Simulation summary

With r2SCAN, we obtain for Ni7Te4 (P-4m2) a volume per atom of 15.7 Å3/atom.
With r2SCAN+rVV10, we obtain for gallium antimonate (GaSbO4) (I41md) a density of 6.62 g/cm^3, a ΔE vs. competing phases of -106 meV/atom and an E_coh of 4.74 eV per atom. As measured, GaSbO4 (tetragonal, P42/mnm) has a density of 6.57 g/cm³ (powder, from lattice parameters, X-ray density).